Y2SSeH2 in P-3m1, neutral Se-on-S antisite, 54-atom cell, from the pure elements
functional: PET-OMat-S+D3(BJ) (machine-learned potential)
E_f: 0.65 eV

Mg3ScPt12 in P4/mmm, #123, neutral magnesium on the platinum site (MgPt) (site 5 of 5), 32-atom cell, from the pure elements
functional: PET-MAD-S 1.6 (machine-learned potential)
E_f: -1.07 eV

Ga2Al2PAs3 in Cm, #8, neutral aluminum vacancy (VAl) (next to 2 As and 2 P), 32-atom cell, from the pure elements
functional: PBEsol
E_f: 4.17 eV

RuNiAl12 in Amm2, neutral Al vacancy (next to 9 Al and 2 Ni), 28-atom cell, from the pure elements
functional: HSE06
remark: doubtful: it includes the strain energy of another functional's geometry
E_f: 0.00 eV

Ti3Ta3C4Si2 in P-3m1, #164, neutral native carbon interstitial (C(i)), 48-atom cell, from the pure elements
functional: r²SCAN
E_f: 0.32 eV

In2AlAs2Sb in P1, #1, neutral arsenic vacancy (VAs) (site 3 of 4), 24-atom cell, from the pure elements
functional: r²SCAN
E_f: 2.39 eV

Hg3Zn2SeTe4 in Imm2, #44, neutral zinc vacancy (VZn) (next to 4 Te), 30-atom cell, from the pure elements
functional: TM
remark: doubtful: it includes the strain energy of another functional's geometry
E_f: 1.88 eV

Ti10VSb5 in C2, #5, neutral antimony vacancy (Vac(Sb)) (next to 8 Ti and 2 V), 32-atom cell, from the pure elements
functional: N12
remark: doubtful: it includes the strain energy of another functional's geometry
E_f: 4.38 eV

Ti2TaNbC2 in P3m1, #156, neutral native niobium interstitial (Nb(i)), 48-atom cell, from the pure elements
functional: r²SCAN+SOC
remark: doubtful: it includes the strain energy of another functional's geometry
E_f: 3.59 eV

OsO2Cl2, neutral Cl-on-Os antisite in a sheet, 20-atom cell, from the pure elements
functional: PBEsol
remark: doubtful
E_f: 8.79 eV

Zr3V2Ge3 in P63/mcm, neutral V vacancy, 32-atom cell, from the pure elements
functional: PBEsol
E_f: 2.25 eV

W5Mo5Ge6 in P1, #1, neutral tungsten on the molybdenum site (WMo) (6-fold site), 32-atom cell, from the pure elements
functional: PET-OMat-S (machine-learned potential)
E_f: 0.41 eV

HfZr5N6 in P-6m2, #187, neutral hafnium vacancy (VHf), 48-atom cell, from the pure elements
functional: PBEsol
remark: doubtful
E_f: 4.52 eV

IrCoNi2Al4 in R-3m, #166, neutral cobalt on the nickel site (CoNi), 32-atom cell, from the pure elements
functional: MACE-MPA-0 (machine-learned potential)
E_f: 0.01 eV

W3MoS2Se6 in P-6m2, neutral S interstitial, 36-atom cell, from the pure elements
functional: rVV10
E_f: 1.34 eV

Mg3PtPd2Zn3 in P-62m, #189, neutral zinc on the palladium site (ZnPd), 27-atom cell, from the pure elements
functional: vdW-DF-cx
remark: doubtful: it includes the strain energy of another functional's geometry
E_f: 1.15 eV